1. the reaction Al(CH2CHCH2)(CH3)2* → Al(CH3)2* + CH2CHCH2* on Al/Ir-terminated IrAl(110): harmonic transition-state theory on rev-vdW-DF2 (remark: this method missed its lab check on barriers) log10 k_f(200 °C) in s⁻¹ 8.8, log10 k_f(300 °C) in s⁻¹ 9.6, log10 k_f(400 °C) in s⁻¹ 10.1, log10(k_rev/s⁻¹) at 300 °C, per site at unit coverages 5.7, reactive sticking coefficient at 300 °C (log10) 0.0